First-principles data

[PBEsol] cuprite Cu2O: computed direct band gap = 0.446 eV; vs experimental value: band gap 2.1 eV (298 K)
[r2SCAN] SnGe3 [Fmm2], neutral Sn vacancy, 32-atom cell: average outward movement of the atoms coordinating the defect site = -0.253 Å, maximum displacement of a host atom from its unrelaxed position = 0.472 Å
[PBEsol+D3(BJ)] Mg2SnBr6, neutral Sn_Mg defect in a sheet, 27-atom cell: computed maximum bandgap in the neighbourhood of the Fermi energy = 2.683 eV, computed occupied-unoccupied gap = 2.683 eV
[r2SCAN] WCrP2 [P3m1] (remark: doubtful: it includes the strain energy of another functional's geometry): formation energy per atom = -0.38 eV per atom